r2SCAN with HSE06 band edges predicts that Se_O in monoclinic hafnia (4e Wyckoff site, 3 Hf + 1 O neighbours, mean distance 2.19 Å, chemical potentials set to the elemental phases) (remark: not checked against measurements) has a formation energy for E_F in the middle of the band gap of 6.74 eV and a lowest-formation-energy charge state at midgap of 0.00 e.
rev-vdW-DF2 gives breakdown of Al(CH3)2F already adsorbed on Al/Ir-terminated IrAl(110) into Al(CH3)F* and CH3* (remark: this method missed its lab check) an E_a from the adsorbed reactant of 0.23 eV and an E_a,app (from the gas-phase reactant) of -1.82 eV.
PBEsol ΔSCF on r2SCAN+rVV10 geometries predicts that a Cl atom (bonded to 3 Ru of the surface) of reacted SiCl2 (split into ClSi (on Ru) and Cl (on Ru)) on bare Ru(0001) slab (surface coverage 0.99 nm⁻²) (remark: not checked against measurements; other products may be lower) has a chemical shift of the chlorine 2p3/2 binding energy relative to chlorine bonded to silicon in SiCl2 vapour, corrected by adding the work function of the adsorbate-free surface of -2.05 eV.
r2SCAN+rVV10 predicts that the 8-formula-unit cell of α-PbO2-phase TiO2 containing 2 Y and 1 Mo in place of Ti atoms (most stable arrangement identified, cell fully relaxed at 0 GPa) (remark: this method missed its lab check; the α-PbO2-type cell is partly reconstructed; these methods wrongly put other TiO2 phases below rutile; the α-PbO2-type cell's phonons weren't tested) has a total-energy difference (this phase minus rutile) of -203.0 meV per formula unit.
DD-PBE0 on r2SCAN geometries gives an interstitial Al impurity in hydrogenated silicon carbonitride dielectric (amorphous SiCN:H, [H] = 21 at.%) (q = +1, midgap Fermi level, mean over the most stable site in each supercell) (remark: not checked against measurements; the glass is a bond-switching model; the guest binds to a flaw of the glass in some cells; the glass settled further in some cells) a solution energy relative to a free Al atom of -5.15 eV.
PBEsol ΔSCF on r2SCAN+rVV10 geometries gives a surface Al atom (bonded to 2 O and F, and to C of the adsorbate; 0.9 Å below the adsorbate-free surface's top heavy atom) beside reacted AlMe3 (split into C2H6Al (on F) and CH3 (on Al)) on am-Al2O3 with a surface F concentration of 7.2 at./nm² (surface coverage 0.90 nm⁻²) (remark: its lab check passed, but had no case like this; one small patch, and a learned potential made the glass; the surface is metastable, as it has a lower form; other products may be lower) a XPS chemical shift of Al 2p3/2 from the substrate component of -0.41 eV.
ωB97X-D3(BJ) gives gaseous Ga(SiH3)3 (name: tris(silyl)gallium) a zero-point energy of 2.019 eV.
r2SCAN predicts that an O atom (bonded to 2 In and 2 Ga; 3.09 Å from the defect) at interstitial H (charge -1; as H on metal; nearest metals In at 1.8 Å, Ga at 2.1 Å, In at 2.3 Å, Ga at 3.3 Å and In at 3.4 Å) in non-crystalline In-Ga oxide of metal composition In:Ga = 1:1 (remark: not checked against measurements; a learned potential made the glass; usually not the lowest form at this charge; without the cell's charged background, about 0.2 eV higher per unit of positive charge; with the core hole its sign may differ) has an initial-state O 1s core-level binding energy shift relative to the O average in the defect-free film of -0.34 eV and an initial-state O 1s core-level binding energy shift relative to the same atom in the defect-free structure of -0.13 eV.
PBEsol ΔSCF on r2SCAN geometries gives an O atom (bonded to 3 Hf at 2.02 to 2.16 Å; 2.7 Å from the defect's centre; 4.4 Å into the monoclinic HfO2(010) from the electrode's outer plane) at C on O's site (2.2 Å into the monoclinic HfO2(010) from the electrode's outer plane) in a stack of monoclinic HfO2(010) between TiN(001) electrodes with 3.7 more O per nm² (remark: atoms' shifts narrowly missed their lab check; one small model of the interface) an E_B(O 1s, with defect) − E_B(O 1s, same atom without defect) of -0.33 eV, an initial-state O 1s binding energy shift relative to the same atom in the defect-free structure of -0.17 eV and a final-state relaxation contribution to the O 1s BE shift vs. the same atom with no defect of -0.16 eV.
RPBE gives missing O atom near the interface of amorphous HfO2 with amorphous In3GaZn2O8 (2.9 Å into the amorphous In3GaZn2O8 from interface 1, total charge 0, reaction: the O vacancy + H2 → 2 H on its cations) (remark: one path at one site in one model; the reactants have a lower arrangement; not checked against measurements) a forward barrier height of 1.23 eV and a reaction energy ΔE_r (E_FS − E_IS) of 0.23 eV.
PBE0-D3(BJ)//ωB97X-D3(BJ) gives the gas-phase dissociative electron attachment e⁻ + RhMe(CO)3 → Rh(CO)3⁻ + CH3 (remark: not checked against measurements) a thermochemical threshold E_th(0 K) of 0.00 eV.
rev-vdW-DF2 gives CH3C(CH2)NCCH2 adsorbed on Si-terminated CoSi2(111) (remark: this method missed its lab check) an adsorbate binding energy (negative = attractive) of -2.35 eV and an energy of formation from CH4(g), NH3(g) and H2(g) of 5.14 eV.